Calculated properties

Sr2RhSbO6 (P2_1/c, monoclinic), Rh_Sr defect, in the growth that favours it most; r2SCAN with HSE06 band edges; formation energy with Fermi level at valence band top (charge +1) 1.96 eV; formation energy with Fermi level at valence band top (charge 0) 3.29 eV; formation energy with Fermi level at valence band top (charge -1) 6.09 eV
Hf2GaC (P63/mmc), Ga and Hf on each other's sites, charge: 0; r2SCAN meta-GGA; energy to exchange two nearby atoms 5.14 eV
Mg3ZnO4 (10-1) (Cm, monoclinic), Mg2O2 termination above MgZnO2, from the bulk band edges; HSE06 hybrid DFT; ionization potential 6.43 eV
Hf2CN (R-3m), (10-11) surface, ending in Hf over C; r2SCAN meta-GGA; work function 3.29 eV
Be2Si2As3P (C2, monoclinic), V_As defect, site 4c at 0.25 0.26 0.77; r2SCAN with HSE06 band edges; emission width at 300 K (electron capture at charge +1) 0.27 eV
Pt2Mo-type MoNi2 (001), Ni termination above Mo; r2SCAN meta-GGA; surface energy 2.86 J/m2
LiInP2O7 (001) (P2_1, monoclinic), a half layer of O termination above PO, a half layer of O and O, from the bulk band edges; HSE06 hybrid DFT; electron affinity 5.12 eV
C10H12FeN6O2PdS4 (110) (P-1, triclinic), H termination above a half layer of H, C, H, HO, S and C, from the bulk band edges; r2SCAN+rVV10; ionization potential 4.40 eV
alpha-Ta5Si3 (101), Ta termination above Si; r2SCAN meta-GGA; work function 4.15 eV
LaCuO3 (R-3c); r2SCAN meta-GGA; magnetic moment 0.00 μB/atom
TlCrO3 (Pnma), (100) surface, ending in 2 O over TlO, from the bulk band edges; HSE06 hybrid DFT; ionization potential 6.64 eV
Ag2CdSnSe2S2 (Fmm2, orthorhombic), N_Se defect, in the growth that favours it most; r2SCAN+rVV10 with HSE06 band edges; formation energy with Fermi level in mid gap 3.53 eV